First-principles data

thermal ALD of Ir on Ir(111) from Ir(C2H4)2(acac), then O3, then H2, doses: 10 Pa for 2 s then 100 Pa for 10 s then 100 Pa for 10 s, with 5 s purges, acac: acetylacetonate by a mean-field microkinetic model on optB88-vdW//rev-vdW-DF2 (worse than guessing on published processes) (remark: this model missed its lab check; the model has no sink for the precursor's carbon, so any that stays limits growth) => ALD window lower temperature limit, 50–400 °C scan 175 °C
the reaction CH3CCHCH* → CH2CCHCH* + H* on Si-terminated PtSi(011) (axes b < a < c) by rev-vdW-DF2 (remark: this method missed its lab check) => activation barrier relative to the adsorbed reactant 1.14 eV